DFT results

ZB GaAs, carbon interstitial, charge +1, spin 1/2, about C2v symmetry, nucleus: As with 1 C at 1.92 Å and 3 Ga at 2.46 to 2.61 Å, 1.92 Å from the atom with the most spin, mean of 2 alike
functional: PBEsol on HSE06 geometries
eQV_zz/h at the ⁷⁵As nucleus: 73.0 MHz
spin-up minus spin-down electron count in the atom's Voronoi cell: 0.024 electrons